First-principles data

compound	case	method	remark	result
protolytic equilibrium [MoO2(C2HO4)2(H2O)] ⇌ [MoO2(C2H2O4)(C2O4)(OH)]⁻ + H⁺ in aqueous medium	ligand, in any protonation state: oxalate	ωB97M-V/SMD//B3LYP-D4 with 12 explicit outer waters plus a DLPNO-CCSD(T) correction found without them	the same calculation in ωB97M-V/SMD missed its lab check; the method's mean absolute error on like measurements is 1.9 log units	pKa at 25 °C -2.4
[Ce(C6H6O7)(H2O)5]2+ = [Ce(C6H5O7)(H2O)5]+ + H+ (aqueous)	ligand, in any protonation state: citrate	PBE0-D3(BJ)/SMD//B3LYP-D4 with no outer waters and a literature proton hydration energy	the same calculation in ωB97M-V/SMD missed its lab check; the method's mean absolute error on like measurements is 4.1 log units	pKa at 25 °C -0.3
protolytic equilibrium [Sb(C6H6O7)(OH)(H2O)] ⇌ [Sb(C6H4O7)(H2O)2]⁻ + H⁺ in aqueous medium	ligand, in any protonation state: citrate	PBE0-D3(BJ)/SMD//B3LYP-D4 with 12 explicit outer waters	the same calculation in ωB97M-V/SMD missed its lab check; the method's mean absolute error on like measurements is 2.2 log units	pKa at 25 °C 4.1
the aqueous equilibrium [Sn(C2HO4)(H2O)3]⁺ ⇌ [Sn(C2O4)(H2O)2] + H2O + H⁺	ligand, in any protonation state: oxalate	LC-ωPBE-D3(BJ)/SMD//B3LYP-D4 with no outer waters and a literature proton hydration energy	the same calculation in ωB97M-V/SMD missed its lab check; the method's mean absolute error on like measurements is 4.1 log units	pKa at 25 °C -5.6
formation of [Ce(C2H6O7P2)(OH)(H2O)5]⁺(aq) from [Ce(C2H6O7P2)(H2O)7]²⁺(aq) with release of H⁺ and H2O into solution	ligand, in any protonation state: 1-hydroxyethane-1,1-diphosphonate	PBE0-D3(BJ)/SMD//B3LYP-D4 with no outer waters and a literature proton hydration energy	the same calculation in ωB97M-V/SMD missed its lab check; the method's mean absolute error on like measurements is 4.1 log units	pKa at 25 °C -3.1
aqueous deprotonation reaction [Mn(H3SiO4)(H2O)5]⁺ → [Mn(H3SiO4)(OH)(H2O)4] + H⁺	ligand, in any protonation state: silicate	ωB97M-V/C-PCM//B3LYP-D4 with no outer waters and a literature proton hydration energy	the same calculation in ωB97M-V/SMD missed its lab check	pKa at 25 °C 10.5
reaction of [Y(C6H5O2)(H2O)6]²⁺ with H2O in water to give [Y(C6H4O2)(H2O)7]⁺ and H⁺	ligand, in any protonation state: catecholate	ωB97M-V/C-PCM//B3LYP-D4 with no outer waters and a literature proton hydration energy	the same calculation in ωB97M-V/SMD missed its lab check	pKa at 25 °C 2.1
[Pd(C2H7NO)(H2O)2]2+ = [Pd(C2H6NO)(H2O)2]+ + H+ (aqueous)	ligand, in any protonation state: ethanolamine	r²SCAN-D4/SMD//B3LYP-D4 with 12 explicit outer waters	the same calculation in ωB97M-V/SMD missed its lab check; the method's mean absolute error on like measurements is 2.6 log units	pKa at 25 °C -1.6
aqueous deprotonation reaction [Ru(C2H4NO2)2(H2O)2]⁺ → [Ru(C2H4NO2)2(OH)(H2O)] + H⁺	ligand, in any protonation state: glycinate	ωB97M-V/C-PCM//B3LYP-D4 with no outer waters and a literature proton hydration energy	the same calculation in ωB97M-V/SMD missed its lab check	pKa at 25 °C 0.8
aqueous equilibrium [Cu(C10H13N2O8)(H2O)]²⁻ ⇌ [Cu(C10H12N2O8)(H2O)]³⁻ + H⁺	ligand, in any protonation state: ethylenediaminetetraacetate	LC-ωPBE-D3(BJ)/SMD//B3LYP-D4 with no outer waters and a literature proton hydration energy	the same calculation in ωB97M-V/SMD missed its lab check; the method's mean absolute error on like measurements is 4.1 log units	pKa at 25 °C 12.4
loss of H⁺ and 2 H2O from [LaCl2(H2O)7]⁺ in water to give [LaCl2(OH)(H2O)4]	-	ωB97M-V/SMD//B3LYP-D4 with 12 explicit outer waters	this method missed its lab check; the method's mean absolute error on like measurements is 1.6 log units; a species often fell apart among outer waters	pKa at 25 °C 10.4; standard Gibbs energy of reaction at 25 °C 59.5 kJ/mol
aqueous deprotonation reaction [Ba(H3SiO4)(H2O)8]⁺ → [Ba(H2SiO4)(H2O)8] + H⁺	ligand, in any protonation state: silicate	ωB97M-V/C-PCM//B3LYP-D4 with no outer waters and a literature proton hydration energy	the same calculation in ωB97M-V/SMD missed its lab check	pKa at 25 °C 15.9
[Pt(NH2OH)(H2O)3]2+ = [Pt(NH2OH)(OH)(H2O)2]+ + H+ (aqueous)	ligand, in any protonation state: hydroxylamine	ωB97M-V/SMD//B3LYP-D4 with 12 explicit outer waters plus a DLPNO-CCSD(T) correction found without them	the same calculation in ωB97M-V/SMD missed its lab check; the method's mean absolute error on like measurements is 1.9 log units	pKa at 25 °C -0.4
protolytic equilibrium [Mg(SO4)(H2O)5] ⇌ [Mg(SO4)(OH)(H2O)4]⁻ + H⁺ in aqueous medium	ligand, in any protonation state: sulfate	r²SCAN-D4/SMD//B3LYP-D4 with no outer waters and a literature proton hydration energy	the same calculation in ωB97M-V/SMD missed its lab check; the method's mean absolute error on like measurements is 4.0 log units	pKa at 25 °C 14.7
aqueous deprotonation reaction [Pt(C2H4NO2)(H2O)2]⁺ → [Pt(C2H4NO2)(OH)(H2O)] + H⁺	ligand, in any protonation state: glycinate	PBE0-D3(BJ)/SMD//B3LYP-D4 with no outer waters and a literature proton hydration energy	the same calculation in ωB97M-V/SMD missed its lab check; the method's mean absolute error on like measurements is 4.1 log units	pKa at 25 °C 4.2
ionization equilibrium [Mn(C4H5O6)(H2O)4]⁺ ⇌ H⁺ + [Mn(C4H4O6)(H2O)3] + H2O in aqueous media	ligand, in any protonation state: L-tartrate	ωB97M-V/SMD//B3LYP-D4 with no outer waters and a literature proton hydration energy	this method missed its lab check; the method's mean absolute error on like measurements is 4.1 log units	pKa at 25 °C -1.1; standard Gibbs energy of reaction at 25 °C -6.2 kJ/mol
conversion of [Sn(C6H6O7)(OH)2(H2O)2] to [Sn(C6H5O7)(OH)2(H2O)]⁻ in water by H⁺ dissociation coupled with H2O elimination	ligand, in any protonation state: citrate	r²SCAN-D4/SMD//B3LYP-D4 with 12 explicit outer waters	the same calculation in ωB97M-V/SMD missed its lab check; the method's mean absolute error on like measurements is 2.6 log units	pKa at 25 °C -1.1
formation of [Au(C2H4NO2)(OH)(H2O)]⁺(aq) from [Au(C2H5NO2)(OH)(H2O)2]²⁺(aq) with release of H⁺ and H2O into solution	ligand, in any protonation state: glycinate	r²SCAN-D4/SMD//B3LYP-D4 with no outer waters and a literature proton hydration energy	the same calculation in ωB97M-V/SMD missed its lab check; the method's mean absolute error on like measurements is 4.0 log units	pKa at 25 °C -11.3
protolytic equilibrium [Pt(C2O4)(H2O)2] ⇌ [Pt(C2O4)(OH)(H2O)]⁻ + H⁺ in aqueous medium	ligand, in any protonation state: oxalate	ωB97M-V/SMD//B3LYP-D4 with 12 explicit outer waters plus a DLPNO-CCSD(T) correction found without them	the same calculation in ωB97M-V/SMD missed its lab check; the method's mean absolute error on like measurements is 1.9 log units	pKa at 25 °C 5.6
the aqueous equilibrium [Ce(C10H12N2O8)(H2O)2]⁻ ⇌ [Ce(C10H12N2O8)(OH)]²⁻ + H2O + H⁺	ligand, in any protonation state: ethylenediaminetetraacetate	r²SCAN-D4/SMD//B3LYP-D4 with 12 explicit outer waters	the same calculation in ωB97M-V/SMD missed its lab check; the method's mean absolute error on like measurements is 2.6 log units; Ce's f orbital was held fixed, which can move it by several kJ/mol	pKa at 25 °C 9.6
aqueous deprotonation reaction [Fe(C2HO4)(H2O)4]⁺ → [Fe(C2O4)(H2O)4] + H⁺	ligand, in any protonation state: oxalate	r²SCAN-D4/SMD//B3LYP-D4 with no outer waters and a literature proton hydration energy	the same calculation in ωB97M-V/SMD missed its lab check; the method's mean absolute error on like measurements is 4.0 log units	pKa at 25 °C 0.6
aqueous equilibrium [Ce(HSO4)(H2O)8]³⁺ ⇌ [Ce(SO4)(H2O)7]²⁺ + H2O + H⁺	ligand, in any protonation state: sulfate	PBE0-D3(BJ)/SMD//B3LYP-D4 with no outer waters and a literature proton hydration energy	the same calculation in ωB97M-V/SMD missed its lab check; the method's mean absolute error on like measurements is 4.1 log units	pKa at 25 °C -12.4
aqueous deprotonation reaction [Au(C6H5N3)(H2O)]⁺ → [Au(C6H4N3)(H2O)] + H⁺	ligand, in any protonation state: benzotriazole	DLPNO-CCSD(T)/CBS//B3LYP-D4 plus ωB97M-V/SMD solvation with no outer waters and a literature proton hydration energy	the same calculation in ωB97M-V/SMD missed its lab check; the method's mean absolute error on like measurements is 4.4 log units	pKa at 25 °C 2.5
H⁺ release from [In(C3H4N2)2(H2O)4]³⁺ to form [In(C3H4N2)2(OH)(H2O)3]²⁺ in aqueous solution	ligand, in any protonation state: pyrazole	PBE0-D3(BJ)/SMD//B3LYP-D4 with no outer waters and a literature proton hydration energy	the same calculation in ωB97M-V/SMD missed its lab check; the method's mean absolute error on like measurements is 4.1 log units	pKa at 25 °C 1.4